Simulation summary

compound	system	functional	remark	result
gas-phase dissociative ionization e⁻ + GaMe2(NMe3) → GaMe2 + NMe3⁺ + 2 e⁻	-	PBE0-D3(BJ)//ωB97X-D3(BJ)	not checked against measurements	thermochemical threshold at 0 K 8.28 eV
perovskite SrTiO3 with 1 Ti replaced by Zr in a supercell of 4 formula units	(110) film at +2% biaxial strain, space group P1, pseudocubic axes a ≤ b	PBEsol on r2SCAN+rVV10 geometries	not checked against measurements; for one orientation of the dopants	mean Born effective charge Z*aa of Ti 6.39 e; mean Born effective charge Z*bb of Ti 6.44 e; ⟨Z*cc⟩ of Ti 5.90 e; mean Born effective charge Z*aa of O -2.98 e; mean Born effective charge Z*bb of O -2.99 e; ⟨Z*cc⟩ of O -2.88 e
reaction Mo((CH3)3CNH)(NH2)* → Mo((CH3)3CNH)(NH)* + H* on Mo/N-terminated β-Mo2N(001)	-	optB88-vdW//rev-vdW-DF2	this method puts whole depositions too far uphill; the program warned about an electronic state	reaction energy for separately adsorbed reactants and products 0.04 eV
OH-terminated α-cristobalite SiO2(101) with 4.9 single Si-OH groups per nm²	band of the Si-O stretch of OH bonded to Si (mixed with the bend of OH bonded to Si; motion of the slab's own bonds; 3 modes per cell) at the reacting site before the step Hf-O-H* + HfCl4 → Hf-O-HfCl3* + HCl (earlier: HfCl4 binds at O-H and loses Cl as HCl, then H2O replaces the grafted group's Cl with OH, releasing HCl (three times)), 1.6 nm² cell	rev-vdW-DF2	such values missed their lab check in r2SCAN+rVV10	ω_harm (intensity-weighted mean) 911 1/cm